Formula, System, Method, Remark, Result
gaseous FeI2(CO)2, name: dicarbonyldiiodoiron, binary-encounter-Bethe (BEB) theory on G0W0 levels//ωB97X-D3(BJ), not checked against measurements; a ground state's spin is unsure, maximum of the total ionization cross section σ_ion(E) for electron collisions 19.8 Å²; electron ionization (EI) cross-section peak energy 69 eV
gaseous AlF3(py), name: trifluoro(pyridine)aluminium, binary-encounter-Bethe (BEB) theory on G0W0 levels//ωB97X-D3(BJ), this method missed its lab check, maximum of the total ionization cross section σ_ion(E) for electron collisions 17.5 Å²
gaseous CoCp(thf), name: (cyclopentadienyl)(tetrahydrofuran)cobalt, binary-encounter-Bethe (BEB) theory on Hartree-Fock orbitals with an ωB97M-V threshold, not checked against measurements, maximum of the total ionization cross section σ_ion(E) for electron collisions 26.0 Å²; electron ionization (EI) cross-section peak energy 82 eV
gaseous Nb(NtBu)(NEt2)2, name: (tert-butylimido)bis(diethylamido)niobium, binary-encounter-Bethe (BEB) theory on G0W0 levels//ωB97X-D3(BJ), not checked against measurements, maximum of the total ionization cross section σ_ion(E) for electron collisions 50.1 Å²; electron ionization (EI) cross-section peak energy 71 eV
gaseous SiH3(CH2tBu), name: (neopentyl)silane, binary-encounter-Bethe (BEB) theory on G0W0 levels//ωB97X-D3(BJ), this method missed its lab check, maximum of the total ionization cross section σ_ion(E) for electron collisions 19.1 Å²
gaseous Hf(NHtBu)(OMe)3, name: (tert-butylamido)trimethoxohafnium, binary-encounter-Bethe (BEB) theory on G0W0 levels//ωB97X-D3(BJ), not checked against measurements, maximum of the total ionization cross section σ_ion(E) for electron collisions 34.1 Å²; electron ionization (EI) cross-section peak energy 77 eV
gaseous InCl2(OEt), name: dichloro(ethoxo)indium, binary-encounter-Bethe (BEB) theory on G0W0 levels//ωB97X-D3(BJ), this method missed its lab check, maximum of the total ionization cross section σ_ion(E) for electron collisions 18.0 Å²
gaseous MgCp(CF3), name: (cyclopentadienyl)(trifluoromethyl)magnesium, binary-encounter-Bethe (BEB) theory on Hartree-Fock orbitals with an ωB97M-V threshold, this method missed its lab check, maximum of the total ionization cross section σ_ion(E) for electron collisions 16.4 Å²
gaseous SiMeF, name: fluoro(methyl)silicon, binary-encounter-Bethe (BEB) theory on Hartree-Fock orbitals with an ωB97M-V threshold, this method missed its lab check, maximum of the total ionization cross section σ_ion(E) for electron collisions 6.97 Å²
gaseous GeF4(SMe2), name: (dimethyl sulfide)tetrafluorogermanium, binary-encounter-Bethe (BEB) theory on G0W0 levels//ωB97X-D3(BJ), this method missed its lab check, maximum of the total ionization cross section σ_ion(E) for electron collisions 16.3 Å²
gaseous CoCp(CO)(SMe2), name: carbonyl(cyclopentadienyl)(dimethyl sulfide)cobalt, binary-encounter-Bethe (BEB) theory on Hartree-Fock orbitals with an ωB97M-V threshold, not checked against measurements; its ionization threshold is unsure; a ground state's spin is unsure, maximum of the total ionization cross section σ_ion(E) for electron collisions 25.2 Å²; electron ionization (EI) cross-section peak energy 83 eV
gaseous AlCl2(NMe2), name: dichloro(dimethylamido)aluminium, binary-encounter-Bethe (BEB) theory on Hartree-Fock orbitals with an ωB97M-V threshold, this method missed its lab check, maximum of the total ionization cross section σ_ion(E) for electron collisions 16.1 Å²
gaseous Bi(OH)2, name: dihydroxobismuth, binary-encounter-Bethe (BEB) theory on Hartree-Fock orbitals with an ωB97M-V threshold, this method missed its lab check, maximum of the total ionization cross section σ_ion(E) for electron collisions 7.74 Å²
gaseous SOI2, name: diiodooxosulfur, binary-encounter-Bethe (BEB) theory on Hartree-Fock orbitals with an ωB97M-V threshold, this method missed its lab check, maximum of the total ionization cross section σ_ion(E) for electron collisions 13.9 Å²
gaseous SiCpCl, name: chloro(cyclopentadienyl)silicon, binary-encounter-Bethe (BEB) theory on Hartree-Fock orbitals with an ωB97M-V threshold, this method missed its lab check, maximum of the total ionization cross section σ_ion(E) for electron collisions 17.1 Å²
gaseous AlH(OMe)2, name: hydridodimethoxoaluminium, binary-encounter-Bethe (BEB) theory on G0W0 levels//ωB97X-D3(BJ), this method missed its lab check, maximum of the total ionization cross section σ_ion(E) for electron collisions 12.7 Å²
gaseous Rh(CO)4, name: tetracarbonylrhodium, binary-encounter-Bethe (BEB) theory on G0W0 levels//ωB97X-D3(BJ), not checked against measurements, maximum of the total ionization cross section σ_ion(E) for electron collisions 17.9 Å²; electron ionization (EI) cross-section peak energy 88 eV
gaseous CFI2, name: fluorodiiodomethyl radical, binary-encounter-Bethe (BEB) theory on Hartree-Fock orbitals with an ωB97M-V threshold, this method missed its lab check, maximum of the total ionization cross section σ_ion(E) for electron collisions 12.3 Å²
gaseous InMe(NEtMe), name: (ethylmethylamido)(methyl)indium, binary-encounter-Bethe (BEB) theory on Hartree-Fock orbitals with an ωB97M-V threshold, this method missed its lab check, maximum of the total ionization cross section σ_ion(E) for electron collisions 17.8 Å²
gaseous Cr(OAc)3, name: tris(acetato)chromium, binary-encounter-Bethe (BEB) theory on G0W0 levels//ωB97X-D3(BJ), not checked against measurements, maximum of the total ionization cross section σ_ion(E) for electron collisions 26.8 Å²; electron ionization (EI) cross-section peak energy 90 eV
gaseous NHiPr, name: isopropylaminyl radical, binary-encounter-Bethe (BEB) theory on G0W0 levels//ωB97X-D3(BJ), this method missed its lab check, maximum of the total ionization cross section σ_ion(E) for electron collisions 11.0 Å²
gaseous CF3CH=CHCF3, "name: (E)-1,1,1,4,4,4-hexafluoro-2-butene", binary-encounter-Bethe (BEB) theory on G0W0 levels//ωB97X-D3(BJ), this method missed its lab check, maximum of the total ionization cross section σ_ion(E) for electron collisions 13.6 Å²
gaseous SiHBrI, name: bromoiodosilyl radical, binary-encounter-Bethe (BEB) theory on Hartree-Fock orbitals with an ωB97M-V threshold, this method missed its lab check, maximum of the total ionization cross section σ_ion(E) for electron collisions 12.7 Å²
gaseous Cr(CO)5(SMe2), name: pentacarbonyl(dimethyl sulfide)chromium, binary-encounter-Bethe (BEB) theory on G0W0 levels//ωB97X-D3(BJ), not checked against measurements, maximum of the total ionization cross section σ_ion(E) for electron collisions 29.6 Å²; electron ionization (EI) cross-section peak energy 85 eV